{"compound": "RbCaCl3", "space_group": "I4/mcm", "system": "(100) surface, 14.7 Å film", "method": "r²SCAN", "mean nearest-neighbor separation [Å]": 2.811, "height difference between the highest and lowest nuclei in the film [Å]": 13.86, "minimum distance between any two atoms [Å]": 2.598}
{"compound": "BaSrMgAs2 (110) surface", "space_group": "Cmc2_1, No. 36", "system": "slab thickness = 13.1 Å", "method": "HSE", "mean nearest-neighbor separation [Å]": 2.817, "height difference between the highest and lowest nuclei in the film [Å]": 12.52, "minimum distance between any two atoms [Å]": 2.584}
{"compound": "SrPdIn4 (100) surface", "space_group": "P2_1/m, No. 11", "system": "slab thickness = 4.4 Å", "method": "r²SCAN", "mean nearest-neighbor separation [Å]": 2.808, "height difference between the highest and lowest nuclei in the film [Å]": 3.027, "minimum distance between any two atoms [Å]": 2.693}
{"compound": "Ca2LaZn2Ga2 (11-20) surface", "space_group": "R-3m, No. 166", "system": "slab thickness = 8.8 Å", "method": "r²SCAN", "mean nearest-neighbor separation [Å]": 2.745, "height difference between the highest and lowest nuclei in the film [Å]": 6.740, "minimum distance between any two atoms [Å]": 2.463}
{"compound": "Ti2Mo6Al", "space_group": "C2/m", "system": "(100) surface, 12.1 Å film", "method": "r²SCAN", "mean nearest-neighbor separation [Å]": 2.623, "height difference between the highest and lowest nuclei in the film [Å]": 11.40, "minimum distance between any two atoms [Å]": 2.539}
{"compound": "CaZr5N6", "space_group": "C2/m", "system": "(010) surface, 9.7 Å film", "method": "r²SCAN", "mean nearest-neighbor separation [Å]": 2.212, "height difference between the highest and lowest nuclei in the film [Å]": 8.069, "minimum distance between any two atoms [Å]": 2.116}
{"compound": "NiAgAl3 (11-20) surface", "space_group": "R3m, No. 160", "system": "slab thickness = 8.5 Å", "method": "r²SCAN", "mean nearest-neighbor separation [Å]": 2.540, "height difference between the highest and lowest nuclei in the film [Å]": 7.090, "minimum distance between any two atoms [Å]": 2.264}
{"compound": "NbFe2In", "space_group": "Fm-3m", "system": "(110) surface, 4.3 Å film", "method": "r²SCAN", "mean nearest-neighbor separation [Å]": 2.601, "height difference between the highest and lowest nuclei in the film [Å]": 3.220, "minimum distance between any two atoms [Å]": 2.542}